{"compound": "ordered In0.25Al0.75As", "space_group": "#215", "system": "substitutional Ge impurity at the In site, ordered alloy", "method": "DFT-HSE06", "nearest-neighbour Ge–As distance, charge state 0 [Å]": 2.53, "off-centre displacement of the Ge atom at charge 0 [Å]": 0.01, "nearest-neighbour Ge–As distance, charge state -1 [Å]": 2.49, "off-centre displacement of the Ge atom at charge -1 [Å]": 1.42}